Computed values

Q: What does r²SCAN+rVV10 give for one In adatom on free-standing 1L 1H-MoS2 with one substitutional Nb (Nb_Mo) (landing site, 81 atoms in the sheet supercell)?
A: The E_HOMO − E_vac (atom side) is -5.70 eV and the energy of the lowest unoccupied state referenced to the atom-side vacuum level is -3.96 eV.

Task: estimate the CCSD(T)//ωB97X-D3(BJ) result for the appearance of H⁺ from gaseous SbH2F under electron impact (co-products: SbHF + 2 e⁻) (remark: not checked against measurements).
Answer: thermochemical threshold E_th(0 K) 16.35 eV

Q: What does RPBE//rev-vdW-DF2 give for the reaction Ru(C2H5)Cp(CO)* → Ru(C2H5)(CO)* + (Cp)* on Ru(0001) (remark: this method puts whole depositions too far uphill)?
A: The ΔE_rxn (species adsorbed separately) is -0.63 eV.

Task: estimate the r²SCAN+rVV10 result for wz-AlN:Mg,Ta with 16.7% Mg and 8.33% Ta as percentages of all cation sites (fully relaxed Al36Mg8Ta4N48 supercell, one special quasi-random structure) (remark: this method missed its lab check).
Answer: electromechanical coupling coefficient k_t² 11.2 %

Q: What does r²SCAN+rVV10 give for ferroelectric t-KNbO3(001) (P4mm) between (001)-oriented palladium plates with no voltage across them (16 cation planes thick, ending in NbO2 below and KO above, fcc Pd strained to fit the film, abrupt single-domain model, polarized toward the top interface, reached by spontaneous reversal from the opposite polarity, planes counted from the interface that the polarization points away from) (remark: not checked against measurements)?
A: The out-of-plane polar cation–anion displacement in cation layer 7 is 0.17 Å, the out-of-plane polar cation–anion displacement in cation layer 8 is 0.12 Å, the out-of-plane polar cation–anion displacement in cation layer 9 is 0.17 Å, the out-of-plane polar cation–anion displacement in cation layer 10 is 0.12 Å, the out-of-plane polar cation–anion displacement in cation layer 11 is 0.17 Å and the out-of-plane polar cation–anion displacement in cation layer 12 is 0.12 Å.

Task: estimate the HSE06+rVV10 on r²SCAN+rVV10 geometries result for single Hf atom on free-standing monolayer 1H-WS2 with one S of the top layer substituted by O (adsorbed from above, 81-atom sheet supercell).
Answer: E_HOMO − E_vac (atom side) -4.38 eV and energy of the lowest unoccupied state referenced to the atom-side vacuum level -3.64 eV

Task: estimate the LAK on r²SCAN geometries result for an O atom (neighbours Ga at 1.91 Å (which has 4 O), In at 2.21 Å (4 O), In at 2.33 Å (6 O), In at 2.42 Å (6 O); 1.95 Å from the defect) at an O vacancy (charge +2; the missing O was bonded to 3 In and 1 Zn; nearest metals In at 2.2 Å, Zn at 2.3 Å, In at 2.4 Å, In at 2.6 Å and Ga at 3.1 Å) in amorphous form of InGaZnO4 (remark: such values missed their lab check; a learned potential made the glass; the sign means little, as η is near 1).
Answer: nuclear quadrupole coupling constant C_Q of ¹⁷O -1.39 MHz and quadrupole asymmetry parameter η 0.92

Q: What does DFT-PBEsol give for La,Ga-codoped polar orthorhombic (Pca2_1) Hf0.5Zr0.5O2 with La on 6.25% and Ga on 6.25% of the cation sites and compensating vacancies on 3.12% of the O sites (no applied stress, one quasirandom Hf14Zr14La2Ga2O62 supercell, lowest-energy route found for polarity inversion of 32 f.u., path unconstrained) (remark: not checked against measurements; the path passes a structure below both polar states)?
A: The barrier height for polarization switching is 11.6 meV per formula unit.

Task: estimate the HSE06 on r²SCAN geometries result for a Ga atom (bonded to 4 O at 1.80 to 1.86 Å) (the lower in coupling of 2 such) in amorphous InGaZnO_x (In/Ga/Zn molar ratio 2/2/1) (non-defective cell, melt-quench realization 2) (remark: such values missed their lab check; a learned potential made the glass; the sign means little, as η is near 1).
Answer: NQCC C_Q for Ga-71 -14.5 MHz

Task: estimate the binary-encounter-Bethe (BEB) theory on Hartree-Fock orbitals with an ωB97M-V threshold result for gaseous TaO2I (name: iododioxotantalum) (remark: not checked against measurements; Hartree-Fock's electronic state may differ from DFT's).
Answer: total electron-impact ionization cross section at 100 eV 11.0 Å², total electron-impact ionization cross section at 200 eV 8.80 Å², total electron-impact ionization cross section at 500 eV 5.23 Å² and total electron-impact ionization cross section at 1000 eV 3.19 Å²

Q: What does HSE06-D3(BJ)//r²SCAN+rVV10 give for the etch step (*N)2SiF2 + HCl(g) → (*N)SiClF2 + *NH (HCl breaking the Si-N back bond; once the site has reacted with 1 HF) on NH2/NH-terminated a-Si3N4 (4.3 NH2 nm⁻², 4.3 NH nm⁻²) (Si center, neighbors before reaction F (1.59 Å), F (1.61 Å), N (1.73 Å) and N (1.75 Å), scission of the 1.73 Å bond, 1.16 nm² cell) (remark: not checked against measurements; its edge-sharing tetrahedra may be unusually reactive; one patch of a glass that a learned potential made; one site of one small amorphous model; the surface is metastable, as it has a lower form)?
A: The energy change on forming the product from the separated reactants is 0.62 eV.

Q: What does RPBE//rev-vdW-DF2 give for the elementary step Al(CH3)2* + RuCl4* → Al(CH3)2Cl* + RuCl3* on Al-terminated RuAl(100)?
A: The barrier height from the separately adsorbed reactants is 0.36 eV.

Q: What does LAK give for AgBi6S9 (C2/m) (r2SCAN structure, axes b < a < c) (remark: without dispersion, so weakly bound layers or chains may lie too far apart)?
A: The average Fermi velocity is 7.02 ×10⁵ m/s.

Task: estimate the RPBE//rev-vdW-DF2 result for the reaction CH3C(CH)NC* + O* → CH3C(C)NC* + OH* on the Ni(111) surface.
Answer: barrier height from the separately adsorbed reactants 1.22 eV

Task: estimate the transition-state theory on HSE06-D3(BJ)//r²SCAN+rVV10 result for MoO2Br2 adsorbed on amorphous SiO2 film surface with an areal OH density of 4.1/nm² (1.45 nm² surface unit cell, gas-phase pressure of 10 Pa) (remark: not checked against measurements; one patch of a glass that a learned potential made; the slab has a lower form).
Answer: log10 of the equilibrium fractional coverage by the intact molecule at 250 °C, ignoring reactions -3.7

Q: What does r²SCAN+rVV10 give for polar orthorhombic (Pca21) Hf0.5Zr0.5O2 with Mg on 3.12% of the cation sites and compensating vacancies on 1.56% of the O sites (zero external stress, one special quasi-random Zr16Hf15MgO63 cell, domain-wall-free switching with interchange of the spacer and polar layers)?
A: The mean anion displacement relative to the cations is 0.548 Å and the effective charge per anion over the polarisation reversal path is -1.96 e.

Task: estimate the DFT (LDA) result for anatase TiO2 with 1 Al for Ti and 1 interstitial H in 16 formula units (lowest arrangement found, stress-free, space group P1, the ideal anatase cell's axes a ≤ b) (remark: the same calculation in PBEsol on the r2SCAN+rVV10 structure missed its lab check).
Answer: ε_∞ along a 6.61, ε_∞ (E ∥ b) 6.53 and optical-frequency dielectric constant for E ∥ c 5.98

Q: What does LAK on r²SCAN geometries give for an O atom (bonded to 4 In; 2.90 Å from the defect) at interstitial H (charge +1; as a hydroxyl; nearest metals In at 2.6 Å, In at 2.6 Å, Ga at 2.8 Å, In at 2.8 Å and In at 3.2 Å) in amorphous In-Ga oxide (In:Ga = 3:1) (remark: such values missed their lab check; a learned potential made the glass; includes a lasting rearrangement of the glass)?
A: The nuclear quadrupole coupling constant C_Q of ¹⁷O is -2.89 MHz.

Q: What does rev-vdW-DF2 give for ruthenium incorporated substitutionally at one lattice site 1.9 Å into ferromagnetic cobalt from its (0001) surface (remark: this method missed its lab check on pure metals)?
A: The reaction energy for substituting Ru for Co, consuming solid Ru and forming ferromagnetic solid Co is 0.86 eV and the solute segregation energy (zero at the corresponding site 4.0 Å deep, negative where this site is more stable) is 0.08 eV.

Q: What does rev-vdW-DF2 give for the TiI2 adsorbate on (021)-oriented C49 TiSi2 terminated by its Si plane (lattice constants a < c < b)?
A: The net QTAIM charge on the adsorbate is 0.32 e, the change in work function due to adsorption of one adsorbate per 1.36 nm² is 0.11 eV and the top harmonic vibrational frequency of the adsorbed species is 266 1/cm.

Q: What does ωB97M-V//ωB97X-D3(BJ) give for gaseous IrBr(CO)2 (name: bromodicarbonyliridium)?
A: The contribution of iridium 5d atomic orbitals to the molecular orbital that loses an electron on vertical ionization is 77 %, the contribution of iridium 6s atomic orbitals to the molecular orbital that loses an electron on vertical ionization is 19 % and the root-mean-square orbital radius r_rms of the electron removed by vertical ionization is 1.2 Å.

Q: What does r²SCAN on HSE06 geometries give for a phosphorus–indium divacancy (V_P–V_In) in zinc-blende indium monophosphide (charge -1, spin 1/2, about C3v symmetry, nucleus: P with 3 In at 2.51 to 2.53 Å, 4.83 Å from the atom with the most spin, mean of 3 alike) (remark: this charge is never the stable one; the isotropic part lacks core polarization)?
A: The isotropic ³¹P hyperfine coupling constant is 3.10 MHz and the ³¹P dipolar HFC A_dip (A∥ = A_iso + 2A_dip) is 0.99 MHz.

Q: What does ωB97M-V//ωB97X-D3(BJ) give for gaseous ZrCl(OH)3 (name: chlorotrihydroxozirconium) (remark: not checked against measurements; the ion is at best metastable)?
A: The vertical detachment energy of the anion is 1.47 eV.

Q: What does ωB97M-V/SMD//B3LYP-D4 with no outer waters give for [Ag(C2H3O2)(H2O)2](aq) (distorted T-shaped, singlet, ligand bound by 1 carboxyl O; ligand, in any protonation state: acetate)?
A: The IAO partial charge of Ag is 0.72 e, the intrinsic atomic orbital charge on the acetate ligand is -0.84 e, the IAO charge per coordinated H2O (avg.) is 0.06 e and the IAO partial charge of the most positively charged hydrogen atom is 0.433 e.

Task: estimate the r²SCAN+rVV10 result for a neutral Sb atom on Si's site in clean Si(001)-2×1, with its top layer of Sb (2.36 nm² cell) (remark: this method missed its lab check; includes a rearrangement of the surface).
Answer: segregation energy to the 3rd atomic layer from the 9th, under a dimer row (negative = energetically favored) 0.14 eV

Task: estimate the a collision-limit estimate on PBE0-D3(BJ) result for the gas-phase reaction SiF3(OSiH3) → SiF3 + OSiH3 (remark: not checked against measurements).
Answer: upper limit of log10 k∞ (k∞ in s⁻¹) at 200 °C -45.0, upper limit of log10 k∞ (k∞ in s⁻¹) at 300 °C -33.9 and upper limit of log10 k∞ (k∞ in s⁻¹) at 400 °C -26.1

Task: estimate the DFT-PBEsol result for polar orthorhombic (Pca21) HfO2 with Al on 6.25% of the cation sites and compensating vacancies on 1.56% of the O sites ((001) film at +2% biaxial strain, one quasi-random Hf30Al2O63 cell, single domain, axis 1 the long one and 3 along the polarization as counted from fluorite) (remark: not checked against measurements).
Answer: C44 73 GPa, C55 38 GPa and C66 81 GPa

Q: What does rev-vdW-DF2 on r²SCAN+rVV10 geometries give for the reaction Si-O + NH3 → Si-NH2 + H-O of one molecule with one Si-O bond in organosilicate glass (SiCOH) with one methyl group to three Si (modelled as Si30C10O55H30) (at the bond with the lowest transition state found) (remark: barely checked against measurements; the glass is a bond-switching model; probably about 0.2 eV too low, to judge by coupled cluster on molecules)?
A: The activation energy E_a from the lowest-energy pre-reaction state at the bond is 0.96 eV.

Task: estimate the HISS result for H in an interstitial position neighboring Sr at the Hf position (H_i–Sr_Hf) in monoclinic hafnium(IV) oxide (P2_1/c) (spin magnetic moments of 0 and 1 μB in charge states +1 and 0, respectively) (remark: one charge is never the lowest (negative U); this method missed its lab check).
Answer: ε(+/0) − E_v 1.56 eV and E_c − ε(+/0) 5.02 eV

Task: estimate the PBE0-D3(BJ) on r²SCAN+rVV10 geometries result for the reaction Si-O + HBr → Si-Br + H-O of one molecule with one Si-O bond in organosilicate glass (SiCOH) with CH2 as a quarter of its bridges (modelled as Si32C16O48H32) (at one 1.6 Å bond picked as typical, with the attacked Si bonded to 4 O, and the leaving O to 2 Si at an angle of 158° to the bond) (remark: the glass is a bond-switching model; the attacked bond doesn't fully break).
Answer: theoretical E_g(Γ) at the transition state 5.18 eV and theoretical zone-center band gap of the reacted supercell 6.43 eV

Q: What does DFT-r2SCAN give for scandium-doped wurtzite AlN, 50% of cation sites, column-ordered along the c direction (variable-cell relaxation to zero stress, Al24Sc24N48 supercell)?
A: The a-axis lattice parameter is 3.363 Å and the unit-cell dimension along the c axis is 4.937 Å.

Q: What does r²SCAN+rVV10 give for Ti-alloyed polar Pca2₁ HfO2 with Ti on 12.5% of cation sites (no applied stress, random alloy modelled by one Hf28Ti4O64 SQS, single-domain, axis convention: 1 the longest axis, 3 parallel to P on the fluorite-referenced branch) (remark: functionals disagree widely)?
A: The electronic (clamped-ion) part of the piezoelectric coefficient e33 is 0.65 C/m2 and the ionic contribution to the piezoelectric coefficient e33 is -2.48 C/m2.